monoclinic Nb2Ta2C3 (space group C2/m)
functional: r2SCAN meta-GGA
shear modulus μ: 157 GPa
tensile modulus: 394 GPa

orthorhombic CoFeP (space group Pnma)
functional: r2SCAN meta-GGA
shear modulus μ: 107 GPa
tensile modulus: 270 GPa

hexagonal MoTi4C5 (space group P6_3/mmc)
functional: r2SCAN meta-GGA
shear modulus μ: 208.4 GPa
tensile modulus: 502 GPa

CuV2O6 (space group P-1)
functional: r2SCAN+U
shear modulus μ: 28 GPa
tensile modulus: 69 GPa

tetragonal Hf2Y2O5S2 (space group I4/mmm)
functional: r2SCAN meta-GGA
shear modulus μ: 58 GPa
tensile modulus: 154 GPa

tetragonal NiFe8 (space group I4/mmm)
functional: r2SCAN meta-GGA
shear modulus μ: 82 GPa
tensile modulus: 213 GPa

Hf2ZrSb (space group P42/mmc)
functional: r2SCAN meta-GGA
shear modulus μ: 34 GPa
tensile modulus: 94 GPa

tetragonal Ir4ZrMg3 (space group P4/mmm)
functional: r2SCAN meta-GGA
shear modulus μ: 88 GPa
tensile modulus: 225 GPa

orthorhombic Ni4CaO6 (space group Cmcm)
functional: r2SCAN meta-GGA
shear modulus μ: 77 GPa
tensile modulus: 203 GPa

orthorhombic Ni2Lu7Te2 (space group Imm2)
functional: r2SCAN+rVV10
shear modulus μ: 38 GPa
tensile modulus: 97 GPa

rhombohedral Mo3N2 (space group R-3m)
functional: r2SCAN meta-GGA
shear modulus μ: 155 GPa
tensile modulus: 404 GPa

tetragonal NbZrN (space group P4/nmm)
functional: DFT (PBEsol)
shear modulus μ: 103 GPa
tensile modulus: 266 GPa